We ran PBEsol on InGaAlSb3 (space group Imm2) (-2% biaxial strain in the (100) plane) and found that its frequency of the lowest Γ-point optical mode (negative values denote imaginary frequencies) is 35.84 cm⁻¹.
When wurtzite MnO (space group P63mc) (spins ferromagnetic) is calculated with PBE, the net magnetic moment μ is 2.5 μB/atom.
We ran PBE on Pb2SnTiO6 (space group #99) (initial symmetry: Cm (No. 8)) (remark: doubtful: it includes the strain energy of another functional's geometry) and found that its total-energy difference E − E_P4mm is -0.01 meV per atom.
When HfSiCSn (space group #156) is calculated with optB88-vdW, the DOS within ~0.2 eV of EF is 0.375 states/eV per atom.
We ran SevenNet-l3i5 (machine-learned potential) on Ag6GaSb (space group #25) (under uniaxial strain of -0.75% in the [100] direction) and found that its energy difference ΔE with respect to the unstrained lattice is 0.105 meV per atom and its uniaxial tensile stress (negative in compression) is -0.237 GPa.
We ran PBE on InAuSb2 (space group P-4m2) and found that its frequency of the lowest Γ-point optical mode (negative values denote imaginary frequencies) is 32.47 cm⁻¹.
We ran r2SCAN+rVV10 on GaAl2B3N6 (space group P3m1) and found that its DOS within ~0.4 eV of EF is 0.038 states/eV per atom.
We ran LDA on VSSe (space group #187) (+2% (0001) biaxial strain, out-of-plane dimension fixed) and found that its net magnetic moment μ is 0.2 μB/atom.
We ran PET-OMat-S (machine-learned potential) on TaNbP2 (space group P-6m2) and found that its incompressibility is 162 GPa.
We ran PET-OMat-S (machine-learned potential) on Ag5CuGaSn (space group Pmm2) and found that its VRH shear modulus G is 15.81 GPa and its E_VRH is 44.48 GPa.
When alpha-MnTe ((0001)-plane biaxial strain: -2%) is calculated with PET-OMat-S (machine-learned potential) (remark: doubtful: it relaxed to a cell whose proportions differ from the given one's by over 8%), the energy difference ΔE with respect to the unstrained lattice is 2.836 meV per atom and the average in-plane stress (tensile positive) is -0.677 GPa.
We ran mBJ on MgCdZn2S4 (space group #156) ((0001)-plane biaxial strain: +0.5%) and found that its theoretical band gap is 3.4 eV.
When Hg6S2Se3Te (space group #156) ((0001)-plane biaxial strain: +1%) is calculated with r2SCAN, the a-axis length is 4.398 Å, the c-axis length is 21.24 Å, the density is 7.618 g/cc, the avg. NN distance rNN is 2.646 Å, the shortest center-to-vertex distance in the Te coordination polyhedron is 2.788 Å and the maximum first-shell Te–neighbour separation r_max is 2.850 Å.
We ran PBEsol+D3 on wurtzite CuI and found that its theoretical band gap is 0.7 eV. When CuI (F-43m) is measured, the band gap is 3.0 eV (approximate).
When cubic perovskite CaSnO3 is calculated with r2SCAN (remark: doubtful), the frequency of the lowest Γ-point optical mode (negative values denote imaginary frequencies) is -127.5 cm⁻¹.
We ran SevenNet-l3i5 (machine-learned potential) on TiMoCN (space group #156) ([0001] axis strained by +1%, remaining dimensions unchanged) and found that its energy difference ΔE with respect to the unstrained lattice is 2.074 meV per atom and its uniaxial tensile stress (negative in compression) is 6.295 GPa.